Task: estimate the PBEsol result for Si: the Si(001) surface with 1 N, 2 O and 2 H added, structure 76a547.
Answer: energy referenced to the starting point -0.61 eV